Simulation summary

Formula  Space group  Method  Remark  Result  experimental value
Fe2IrPt  P4/mmm, no. 123  r2SCAN  -  colour CIELAB (L*) 85; colour CIELAB (a*) -2; colour CIELAB (b*) -1; colour CIELAB (C*) 3  -
CaScB4  P6/mmm, no. 191  r2SCAN  -  resistivity times mean free path along worst axis 134 ×10⁻¹⁶ Ω m²  -
SiC  P42/mnm  r2SCAN  -  electron density of states mass 0.58 m_e; effective density of conduction states at 300 K 1.1e+19 per cm³; distance to the next conduction band 2.35 eV; hole mass 0.62 m_e; hole density of states mass 1.8 m_e; effective density of valence states at 300 K 6.1e+19 per cm³  SiC (6H, P63mc): hole mass = 1 m_e (p-type, Hall measurements)
Ti2MnCu  Fm-3m, no. 225  r2SCAN  -  interband ε2 (0.5 eV) 44; interband ε2 (0.75 eV) 40; interband ε2 (1 eV) 37; interband ε2 (1.25 eV) 39; interband ε2 (1.5 eV) 34; interband ε2 (2 eV) 19  -
CsMoH2Cl8  P-1, no. 2  r2SCAN+U+rVV10  -  band centre from the valence band top (filled shells, Cl 3p) -1.94 eV  -
Sc6Ga2CO  Fm-3m, no. 225  r2SCAN  -  interband ε2 (0.5 eV) 0.11; interband ε2 (0.75 eV) 0.60; interband ε2 (1 eV) 4.4; interband ε2 (1.25 eV) 17; interband ε2 (1.5 eV) 21; interband ε2 (2 eV) 24  -
GdBiV2O8  I-4m2, no. 119  r2SCAN shifted to the HSE06 gap  -  refractive index at 589 nm (across c) 2.17; refractive index at 589 nm (along c) 2.39  -
TaNbSe  P4/nmm  r2SCAN+rVV10  -  absorption of a small sphere in water (400 to 700 nm) 15 μm²/μm³; absorption of a small sphere in water (700 to 1350 nm) 4.3 μm²/μm³  -
Sr2FeAmO6  Fm-3m, no. 225  r2SCAN+U  -  volume 13.6 Å³ per atom  -
C4H12Cl2PdS2  P21/c  r2SCAN+rVV10 shifted to the HSE06 gap  -  onset of direct absorption at 1 per μm 3.68 eV; theoretical onset above band gap 0.10 eV; onset of direct absorption at 10 per μm 4.15 eV; direct absorption at 589 nm 0.00 per μm; efficiency of an ideal solar cell 0.5 μm thick by direct absorption 0.6 %  -
Sc3Pt2Ag3  P-62m  r2SCAN  metallic, and in good metals electrons carry most of the heat  bulk over shear modulus 2.84; longitudinal sound speed 4.07 km/s; transverse sound speed 1.99 km/s; mean sound speed 2.24 km/s; Debye temperature 250 K; minimum lattice thermal conductivity 0.63 W/(m K)  -
Sc3TiSn2C2  P3m1, no. 156  r2SCAN  -  absorption of a small sphere in water (400 to 700 nm) 16 μm²/μm³; absorption of a small sphere in water (700 to 1350 nm) 4.7 μm²/μm³  -
Sc3Se2S2  C2/m, no. 12  r2SCAN  -  interband ε2 (3 eV) 5.0; interband ε2 (5 eV) 7.5  -
Ni2PdSb  Pmmn, no. 59  r2SCAN  -  plasma frequency 5.36 eV; rms Fermi velocity 4.90 ×10⁵ m/s; resistivity times mean free path 8.68 ×10⁻¹⁶ Ω m²; lowest plasma frequency 4.92 eV; highest plasma frequency 5.85 eV; resistivity times mean free path along best axis 7.48 ×10⁻¹⁶ Ω m²  -
Mg4RhAgAu2  R-3m, no. 166  r2SCAN  -  energy of formation -0.49 eV per atom  -
Ta3W6Mo  P21/m  r2SCAN  -  electrons per atom (filled shells, Ta 5d) 4.0; band centre from the Fermi level (filled shells, Ta 5d) -2.39 eV; electrons per atom (filled shells, W 5d) 4.9; band centre from the Fermi level (filled shells, W 5d) -2.49 eV; electrons per atom (filled shells, Mo 4d) 5.2; band centre from the Fermi level (filled shells, Mo 4d) -2.73 eV  -